DFT results

[mBJ] CsRbPtI6 (space group F-43m): electron effective mass = 0.42 m₀